DFT results

With hybrid DFT (HSE06), we obtain for an As dangling-bond site (back-bonded to one As, one Ga and one In) with the As replaced by S, near the Al2O3/As-terminated In0.5Ga0.5As(001) interface (1.3 Å into the In0.5Ga0.5As from interface 2, the lower As-terminated (001) face of In0.5Ga0.5As against Al2O3) (remark: one site in one model; this method missed its lab check) an isotropic 75As hyperfine parameter at the most spin-polarized atom in charge state -1 of 144.3 MHz.